Calculated properties

We ran rev-vdW-DF2//r2SCAN+rVV10 on the reaction I* + H* → HI(g) (recombinative desorption) at two top atoms that face each other across a trough (Si-I and Ge-H) on otherwise H-covered Si(110) (1.25 nm² cell) (remark: not checked against measurements) and found that its ΔE_rxn (separated products) is 2.79 eV. We ran HSE06 on r2SCAN geometries on an O atom (bonded to 1 In, 1 Ga and 2 Zn; 3.78 Å from the defect) at an O vacancy (charge +2; the missing O was bonded to 1 In and 1 Ga; nearest metals In at 2.3 Å, Zn at 2.9 Å, Ga at 3.1 Å, In at 3.2 Å and In at 3.3 Å) in a-InGaZnO4 (cooling rate 3 K/ps) (remark: such values missed their lab check; a learned potential made the glass; includes a lasting rearrangement of the glass) and found that its C_Q(¹⁷O) is 1.98 MHz. We ran LDA on r2SCAN+rVV10 geometries on (001)-oriented polar orthorhombic Hf0.5Zr0.5O2 (space group Pca2_1) between short-circuited tantalum-terminated TaN(111) electrodes (8-cation-layer single-domain film, chemically ordered alloy, rock-salt TaN electrodes strained to match it, abrupt interfaces, polarization relative to cubic fluorite, O-enriched top interface (1/2 atom added per outermost cation), polarized toward the bottom electrode) (remark: not checked against measurements; an electrode reconstructed; an electrode reconstructed in the reference capacitor) and found that its top-contact Schottky barrier for electrons minus that of the stoichiometric contact is -0.27 eV. We ran LAK ΔSCF on r2SCAN geometries on a Zn atom (neighbours O at 1.94, 1.97 and 1.97 Å; H at 1.69 Å; nearest metal Zn at 2.90 Å; 1.69 Å from the defect) at two interstitial H from a split H2 (charge 0; as one H on metal and a hydroxyl; the metals nearest to either H are Zn at 1.7 Å, Zn at 1.7 Å, Zn at 2.3 Å, Zn at 2.4 Å and Zn at 2.6 Å) in In-Zn-O in the amorphous phase (In:Zn at. ratio 1:5) (remark: not checked against measurements; a learned potential made the glass) and found that its EB(Zn 2p) − ⟨EB(Zn 2p, defect-free film)⟩ is 0.08 eV. When one N atom on freestanding h-BN monolayer with a 4-atom nanopore (one B and its 3 nearest neighbours missing) is calculated with r2SCAN+rVV10 (remark: r2SCAN+rVV10 missed the one such barrier measured; bonds of the sheet break open; changing places with one of the sheet's atoms may be far easier), the energy of the membrane-crossing transition state relative to the separated atom and sheet is -6.46 eV, the energy relative to ½ N2 at the transition state for passing through is -1.69 eV and the transition-state energy for passing through, relative to an adatom on the pristine sheet is -6.28 eV. We ran transition-state theory on PBEsol with r2SCAN+rVV10's prefactor on a Ge monomer on W(100) (remark: the same calculation in r2SCAN+rVV10 missed its lab check on barriers) and found that its single-path hopping rate in the most favorable direction at 25 °C is 9.5e-17 s⁻¹, its single-path hopping rate in the most favorable direction at 100 °C is 5.8e-11 s⁻¹, its single-path hopping rate in the most favorable direction at 250 °C is 0.00023 s⁻¹ and its single-path hopping rate in the most favorable direction at 400 °C is 1.0 s⁻¹. We ran r2SCAN+rVV10 on a rearranged variant of OH/a-Ta2O5 after 0.8 Br-for-OH substitutions per nm² (1.27 nm² supercell) (remark: one patch of a glass that a learned potential made; the starting surface has a lower form) and found that its average Bader charge, before surface modification, on surface Ta atoms that receive 1 added Br is 3.09 e, its mean QTAIM (Bader) atomic charge of surface Ta in the modified surface, 1 added Br attached is 3.00 e, its ⟨d(Ta–O)⟩ of the intact back bonds before modification for surface Ta bonded to 1 of the added Br atoms is 1.981 Å and its dbb(Ta–O), mean over intact back bonds, after modification, surface Ta bonded to 1 added Br is 1.966 Å. When Ga_Hf point defect close to the interface of amorphous HfO2 on amorphous InGaZn4O7 (6.0 Å into the amorphous HfO2 from interface 2, at a site bonded to 6 O, Fermi level at the VBM of amorphous InGaZn4O7, against α-Ga and hcp Hf) is calculated with HSE06 (remark: one site in one model; not converged with the cell's size; a hybrid's energy for a metal is a doubtful reference; not checked against measurements), the E_f (q = +3) is 4.82 eV. We ran HSE06 on Hg substituting for Ti in tetragonal SrTiO3 (space group I4/mcm, No. 140) (charge -1, spin 1/2, about C1 symmetry, nucleus: Ti with 6 O at 1.86 to 2.03 Å, 3.95 Å from the atom with the most spin) (remark: this charge is never the stable one; some of the distortion may be the host's own) and found that its ⁴⁷Ti isotropic hyperfine coupling constant is -8.42 MHz, its dipolar hyperfine constant T for ⁴⁷Ti (A∥ = a_iso + 2T) is -1.63 MHz, its ⁴⁷Ti quadrupolar coupling constant is -16.9 MHz, its quadrupolar asymmetry parameter ηQ is 0.08, its integrated spin magnetization in the atom's Voronoi volume is 0.013 electrons and its s-orbital spin population in the atom's PAW sphere is 0.002 electrons. When the reaction Si-Si + NH3 → Si-NH2 + H-Si of one molecule with one Si-Si bond in SiOₓ (amorphous, x = 1.75, cell formula Si40O70) (representative site, bond length 2.32 Å, first shell of attacked Si: 3 O + 1 Si, first shell of leaving Si: 2 O + 2 Si at 106°, 106°, 117° to the bond) is calculated with r2SCAN+rVV10 (remark: this method missed its lab check on reaction energies; the glass is a bond-switching model; other bonds change too), the E(product) − E(empty glass) − E(free molecule) is 0.11 eV. When an Hf2=O• dangling bond near the a-HfO2/1L MoS2 interface (1.5 Å into the amorphous HfO2 from interface 2, total charge 0, reaction: O-H + H′2 → O-H′ + HH′) is calculated with r2SCAN+rVV10 + transition-state theory with a kT/h prefactor (remark: one path at one site in one model; may include a change elsewhere in the stack; not checked against measurements), the log10 of the zero-point-energy-corrected forward reaction frequency in Hz (s⁻¹) at 125 °C is -10.2, the log10 of the zero-point-energy-corrected forward reaction frequency in Hz (s⁻¹) at 400 °C is -0.5, the log10 of the reverse-reaction rate per second with zero-point vibrational energy correction, 125 °C is -6.3 and the log10 of the reverse-reaction rate per second with zero-point vibrational energy correction, 400 °C is 1.8. We ran r2SCAN on Sr on Hf's site next to a vacancy of O in HfO2 (space group Pca21) (in its lowest form at each charge) (remark: not checked against measurements) and found that its lowest eigenvalue of the elastic dipole tensor in charge state -2, with the Fermi level at the VBM (positive for lattice expansion) is 10.4 eV, its median eigenvalue of Pij for q = -2 and EF = Ev (positive = lattice expansion) is 16.1 eV and its maximum eigenvalue of the elastic dipole tensor Pij for q = -2 and EF = E_VBM (positive = expansive) is 19.7 eV. We ran HSE06 (relaxed in HSE06) on one Cl atom replacing one O atom in amorphous In-Ga-Zn oxide (In:Ga:Zn atomic ratio 10:1:1) (O site, d(In–O) = 2.01, 2.12, 2.14 Å in the defect-free cell) (remark: a learned potential made the glass; not checked against measurements; one site in one model; one of its charges may have a lower form; includes a lasting rearrangement of the glass) and found that its (+1/−1) defect level below the bottom of the conduction band is -0.92 eV. When a C atom (in a molecule with no bond to the surface; bonded to 3 H and O; one of 3 alike) of intact adsorbed SiPh(OMe)3 on hydroxylated α-Al2O3(0001), with 15.3 bridging OH per nm² (coverage 0.73 per nm²) is calculated with r2SCAN ΔSCF on r2SCAN+rVV10 geometries (remark: not checked against measurements), the C 1s core-level shift referenced to C with 3 H neighbours and one O neighbour in SiPh(OMe)3 vapour is -0.61 eV, the initial-state part of the C 1s shift (relative to C bonded to 3 H and O in gaseous SiPh(OMe)3) is 0.27 eV and the final-state (screening) part of the C 1s shift (relative to C bonded to 3 H and O in gaseous SiPh(OMe)3) is -0.88 eV. We ran LAK on r2SCAN geometries on a Ga atom (bonded to 4 O; 2.56 Å from the defect) at interstitial H (charge -1; as a hydroxyl; nearest metals Zn at 2.5 Å, Ga at 2.5 Å, Ga at 2.6 Å, Ga at 2.6 Å and Ga at 2.8 Å) in amorphous Ga-Zn oxide (Ga:Zn = 5:1) (remark: such values missed their lab check; a learned potential made the glass; metals trap two of the electrons; the sign means little, as η is near 1) and found that its nuclear quadrupole coupling constant C_Q of ⁷¹Ga is 17.9 MHz. We ran RPBE ΔSCF on r2SCAN+rVV10 geometries on an O atom (bonded to H and C) of intact adsorbed acetic acid on Pd(111) (clean surface) (adsorbed at a surface density of 0.95 × 10¹⁴ per cm²) and found that its O 1s core-level binding energy relative to EF (calibrated against one experimental peak) is 532.92 eV.